Calculated properties

iridium oxide [P4_2/mnm, #136], N bound to the O vacancy, N neighbouring 3 Ir and 1 O, vacancy creation included, N from NH3 precursor giving off H2, O removed to its elemental phase
functional: DFT (r2SCAN)
remark: not checked against measurements
heat of solution without zero-point correction: 2.94 eV
heat of solution with zero-point correction: 2.54 eV